Compound, Symmetry, System, Functional, Result
tetragonal AlCuPdZn, No. 99, -, PBEsol, elastic constant C13 139.4 GPa; elastic constant C33 171.8 GPa; elastic constant C44 92.92 GPa; Drude plasma energy (mean over directions) 7.876 eV; Drude plasma energy (in the basal plane) 7.966 eV; Drude plasma energy (along c) 7.694 eV
tetragonal AgLi₅O₈Sb₂, No. 81, -, PBEsol, mean electron effective mass 0.43 electron masses
PdAuCuSn, P-1, -, HSE06, volume 16.4 Å³ per atom
CaLuZn4, F-43m, -, PBEsol, volume 18.1 Å³ per atom
Zn3Al2Te6, R3, -, r2SCAN, hole mass (harmonic mean over directions) 0.639 m_e
rhombohedral Ba₂BiO₆Sc, No. 148, (0001) in-plane biaxial strain of -2%, r2SCAN, volume 14.4 Å³ per atom
B19 PtV, -, [010] axis strained uniaxially by +1.6%, PBEsol, lowest optical phonon at the zone centre (negative if imaginary) 92.94 cm⁻¹
anatase-type O₂Sn, -, -, r2SCAN, highest zone-centre vibration of the computed cell 756.0 cm⁻¹